DFT results

1. Ge7Si5 [P3m1], neutral Va_Ge defect (site 4 of 7), supercell of 48 atoms: hybrid DFT (HSE06) (remark: doubtful: the moment doesn't fit the electron count, so bands are partly filled on this k-mesh) net spin moment of the cell 0.999 μB, largest spin moment on one atom 0.193 μB